Calculated properties

rev-vdW-DF2//r2SCAN+rVV10 gives bis(ethylcyclopentadienyl)ruthenium adsorbed on a-InGaZnO4 with a surface OH coverage of 6.9 per nm² (1.16 nm² cell) (remark: not checked against measurements; crowded by its periodic images; one patch of a glass that a learned potential made; the slab has a lower form) a molecular adsorption energy (negative if bound) of -1.08 eV.

r2SCAN on r2SCAN+rVV10 geometries predicts that the reaction Si-O + H2O → Si-OH + H-O of one molecule with one Si-O bond in glassy Zn2SiO4 (at one 1.66 Å bond picked as typical, with the attacked Si bonded to 4 O, and the leaving O to 2 Si and 1 Zn at angles of 120° and 121° to the bond) (remark: barely checked against measurements; a learned potential made the glass; other bonds change too; probably about 0.2 eV too low, to judge by coupled cluster on molecules; the search is unsure in glasses with a metal; the highest of 2 saddles; includes the molecule's move from another atom, where it may react more easily) has an activation barrier (from the molecule's lowest state beside the bond) of 1.57 eV.

r2SCAN + Boltzmann transport predicts that TiN-capped RhAl(110) in the CsCl structure, thin cap generated by melt-quench (layer of 44 atoms per nm², mean of 2 samples, 100 Å² surface cell) (remark: this method missed its lab check on pure metals; a learned potential made the layer; so thin a layer can crystallize, which makes the result depend on the cell; a wider cell would probably scatter more) has a diffuseness 1 - p of electron scattering (share of drift momentum lost, 0 if specular) of 0.498, an added resistivity times thickness per surface of a thick film (averaged over current directions) of 14.08 μΩ cm nm, an added resistivity times thickness per surface of a thick film (current along [001]) of 16.27 μΩ cm nm and an added resistivity times thickness per surface of a thick film (current along [1-10]) of 11.97 μΩ cm nm.

transition-state theory on PBEsol with r2SCAN+rVV10's prefactor gives a single Cu adatom on the Cu_0.75Ni_0.25 surface alloy on Cu(100) (alloyed in the top layer only) (remark: not checked against measurements; the added element's arrangement is assumed; the prefactor is assumed, and may be tenfold off) a rate per path of exchange with a surface atom (25 °C) of 0.0070 s⁻¹, a rate per path of exchange with a surface atom (100 °C) of 6.4 s⁻¹, a rate per path of exchange with a surface atom (250 °C) of 15000 s⁻¹ and a rate per path of exchange with a surface atom (400 °C) of 1.1e+06 s⁻¹.

rev-vdW-DF2//r2SCAN+rVV10 gives the reaction Br(g) → Br(surface) on initially bare Si0.5Ge0.5(100), with buckled dimers (p(2×2)), after adsorbing 1.6 Br per nm² (1.23 nm² cell) (remark: r2SCAN+rVV10 missed its lab check on metals; one random arrangement of the alloy) a mean reaction energy (from zero up to this coverage) of -3.23 eV.

r2SCAN+rVV10 predicts that GaN, layered hexagonal, buckling suppressed by constraint, Gd dopant on 8.33% of cation sites (clamped to the wurtzite phase's (0001) plane at +2% biaxial strain, one quasi-random Ga44Gd4N48 cell) has a volume per cation site of 23.13 Å³, a c/a ratio of 1.487 and a mean in-plane stress (positive if tensile) of -7.8 GPa.

BEEF-vdW on rev-vdW-DF2 geometries predicts that an ordered monolayer of the thiol C8H18S (R-SH → RS* + ½ H2, R = octyl) on adsorbate-free Ag(111) surface (remark: not checked against measurements; without the metal adatoms that real thiolates bind; a small difference, which magnifies errors) has a reaction energy per added molecule (on going from 3.97 to 4.63 per nm², negative if favourable) of -1.4 eV and a reaction energy per added molecule (on going from 4.63 to 5.56 per nm², negative if favourable) of -0.4 eV.

r2SCAN+rVV10 predicts that an unsupported (111) nanosheet comprising 5 cationic layers of orthorhombic Pca21-ZrO2 (polar axis c, 1×2 cell, with 1 × (F⁻ added on the positive face and O replaced by F on the negative face) per 92 Å² cell) (remark: not checked against measurements) has a mean bond length of O bound to 4 cations (at the polarization's positive face) of 2.19 Å and a mean Bader charge of O bound to 4 cations (at the polarization's positive face) of -1.36 e.

rev-vdW-DF2 predicts that adsorbed CH3NHC on Al/Co-terminated CoAl(110) has a net Bader charge on the adsorbate of -0.53 e, a work function change on adsorption (one adsorbate per 0.91 nm²) of -0.98 eV and a highest harmonic wavenumber of the adsorbate of 3421 cm-1.

ωB97M-V//r2SCAN+rVV10 gives the reaction Ga(CH3)3(g) → Ga(CH3)2* + CH3* (dissociative adsorption) at two atoms of one trimer (bare As and bare As) on bare GaAs(111)B surface in its (2×2) phase (1.66 nm² cell) (remark: r2SCAN+rVV10 missed its lab check on barriers) an activation barrier (from the adsorbed state) of 1.57 eV, a transition-state energy (relative to the separated reactants) of 1.02 eV and an overall barrier (largest rise from any state to a later one) of 1.57 eV.

HSE06+rVV10 on r2SCAN+rVV10 geometries gives single Pd atom on freestanding pristine monolayer 1T-HfSe2 (remark: the same calculation in r2SCAN+rVV10 missed its lab check; may not be converged) an energy relative to the free atom (at the transition state for passing through) of -1.07 eV.

HSE06 on r2SCAN+rVV10 geometries gives halite-type GaN with indium replacing 16.7% of the host cations (stress-free, one quasi-random Ga40In8N48 cell) (remark: the same calculation in r2SCAN+rVV10 missed its lab check) an energy relative to the wurtzite phase of 897.5 meV per formula unit.